| Crystal | Case | Functional | Remark | log10 of the upper limit to the high-pressure-limit rate constant (s⁻¹) at 200 °C | log10 of the upper limit to the high-pressure-limit rate constant (s⁻¹) at 300 °C | log10 of the upper limit to the high-pressure-limit rate constant (s⁻¹) at 400 °C |
|---|---|---|---|---|---|---|
| gas-phase reaction [In(OtBu)]2 → 2 In(OtBu) | - | a collision-limit estimate on ωB97M(2)//PBE0-D3(BJ) | not checked against measurements | 3.5 | 6.4 | 8.4 |
| gas-phase reaction SOCl2 → SCl2 + O | - | a collision-limit estimate on r2SCAN-D4//PBE0-D3(BJ) | not checked against measurements | -33.4 | -24.6 | -18.4 |
| gas-phase reaction Co(CO)2(NO)(PMe3) → Co(CO)2(NO) + PMe3 | - | a collision-limit estimate on PBE0-D3(BJ) | not checked against measurements; the functionals disagree widely | 0.0 | 3.4 | 5.7 |
| gas-phase reaction PtF6 → PtF5 + F | - | a collision-limit estimate on ωB97M-V//PBE0-D3(BJ) | not checked against measurements; the functionals disagree widely; spin-orbit coupling is treated only roughly | -1.5 | 2.0 | 4.4 |
| gas-phase reaction Hf(nPr)4 → Hf(nPr)3 + nPr | - | a collision-limit estimate on ωB97M-V//PBE0-D3(BJ) | not checked against measurements | -15.6 | -9.3 | -4.9 |
| gas-phase reaction ScCp2Br → ScCp2 + Br | - | a collision-limit estimate on PBE0-D3(BJ) | not checked against measurements | -29.1 | -21.1 | -15.4 |
| the gas-phase reaction MgCp(NHMe) → MgCp + NHMe | - | a collision-limit estimate on ωB97M-V//PBE0-D3(BJ) | not checked against measurements | -17.1 | -11.0 | -6.8 |
| the gas-phase reaction MoCl3(NH2)2 → MoCl3(NH2) + NH2 | - | a collision-limit estimate on ωB97M(2)//PBE0-D3(BJ) | not checked against measurements | -8.3 | -3.4 | -0.1 |
| the gas-phase reaction [Zn(NH2)2]2 → 2 Zn(NH2)2 | - | a collision-limit estimate on PBE0-D3(BJ) | not checked against measurements | 3.7 | 6.4 | 8.2 |
| the gas-phase reaction LaCl3(SMe2) → LaCl3 + Me2S | - | a collision-limit estimate on ωB97M(2)//PBE0-D3(BJ) | not checked against measurements | 6.6 | 8.6 | 10.1 |
| gas-phase reaction InBr3(SMe2) → InBr3 + Me2S | - | a collision-limit estimate on ωB97M(2)//PBE0-D3(BJ) | not checked against measurements | 6.3 | 8.4 | 9.8 |
| gas-phase reaction [Ca(Me-amd)2]2 → 2 Ca(Me-amd)2 | Me-amd: N,N'-dimethylacetamidinato | a collision-limit estimate on r2SCAN-D4//PBE0-D3(BJ) | not checked against measurements | 0.1 | 3.5 | 5.9 |
| the gas-phase reaction InMe2(OiPr) → InMe(OiPr) + Me | - | a collision-limit estimate on ωB97M(2)//PBE0-D3(BJ) | not checked against measurements | -11.5 | -6.4 | -2.8 |
| gas-phase reaction W(PF3)4 → W(PF3)3 + PF3 | - | a collision-limit estimate on CCSD(T)//PBE0-D3(BJ) | not checked against measurements | 0.5 | 3.7 | 6.0 |
| gas-phase reaction AsCl2(NCO) → AsCl2 + NCO | - | a collision-limit estimate on ωB97M(2)//PBE0-D3(BJ) | not checked against measurements | -17.3 | -11.1 | -6.7 |
| gas-phase reaction SiMe3(Me-amd) → SiMe3 + Me-amd | Me-amd: N,N'-dimethylacetamidinato | a collision-limit estimate on PBE0-D3(BJ) | not checked against measurements | -21.6 | -14.3 | -9.1 |
| gas-phase reaction Ga(SMe)3 → Ga(SMe)2 + SMe | - | a collision-limit estimate on ωB97M(2)//PBE0-D3(BJ) | not checked against measurements | -17.0 | -10.6 | -6.1 |
| gas-phase reaction MoCp2H2 → MoCp2H + H | - | a collision-limit estimate on PBE0-D3(BJ) | not checked against measurements | -12.6 | -7.4 | -3.8 |
| gas-phase reaction Ni(CO)3(OH2) → Ni(CO)2(OH2) + CO | - | a collision-limit estimate on r2SCAN-D4//PBE0-D3(BJ) | not checked against measurements | 2.7 | 5.3 | 7.1 |
| gas-phase reaction PtBr4 → PtBr3 + Br | - | a collision-limit estimate on r2SCAN-D4//PBE0-D3(BJ) | not checked against measurements; the functionals disagree widely; a ground state's spin is unsure | -3.2 | 0.3 | 2.7 |
| gas-phase reaction SnMe3(OEt) → SnMe2(OEt) + Me | - | a collision-limit estimate on PBE0-D3(BJ) | not checked against measurements | -12.3 | -7.0 | -3.2 |
| the gas-phase reaction AuMe3(NMe3) → AuMe3 + NMe3 | - | a collision-limit estimate on CCSD(T)//PBE0-D3(BJ) | not checked against measurements | 5.3 | 7.6 | 9.2 |
| gas-phase reaction TiCl3(dmae) → TiCl3 + dmae | dmae: 2-dimethylaminoethoxo | a collision-limit estimate on CCSD(T)//PBE0-D3(BJ) | not checked against measurements | -29.8 | -21.0 | -14.8 |
| gas-phase reaction NiCp(allyl) → Ni(allyl) + Cp | - | a collision-limit estimate on r2SCAN-D4//PBE0-D3(BJ) | not checked against measurements | -24.4 | -16.6 | -11.1 |
| the gas-phase reaction ZnMe(acac) → ZnMe + acac | acac: acetylacetonato | a collision-limit estimate on PBE0-D3(BJ) | not checked against measurements | -24.6 | -16.9 | -11.6 |
| gas-phase reaction SiMe3Br → SiMe3 + Br | - | a collision-limit estimate on ωB97M-V//PBE0-D3(BJ) | not checked against measurements | -29.5 | -21.4 | -15.7 |
| the gas-phase reaction MgCp(tBu) → MgCp + tBu | - | a collision-limit estimate on PBE0-D3(BJ) | not checked against measurements | -2.0 | 1.6 | 4.2 |
| gas-phase reaction SiF2 → SiF + F | - | a collision-limit estimate on r2SCAN-D4//PBE0-D3(BJ) | not checked against measurements | -53.2 | -41.0 | -32.5 |
| gas-phase reaction TiCpBr3 → TiCpBr2 + Br | - | a collision-limit estimate on CCSD(T)//PBE0-D3(BJ) | not checked against measurements | -15.8 | -10.2 | -6.2 |
| the gas-phase reaction GeH3(OiPr) → GeH2(OiPr) + H | - | a collision-limit estimate on ωB97M-V//PBE0-D3(BJ) | not checked against measurements | -20.9 | -14.3 | -9.7 |
| the gas-phase reaction YCp2(OtBu) → YCp2 + OtBu | - | a collision-limit estimate on r2SCAN-D4//PBE0-D3(BJ) | not checked against measurements | -32.7 | -23.6 | -17.2 |
| gas-phase reaction Ta(NtBu)H3 → Ta(NtBu)H2 + H | - | a collision-limit estimate on CCSD(T)//PBE0-D3(BJ) | not checked against measurements | -20.1 | -13.5 | -9.0 |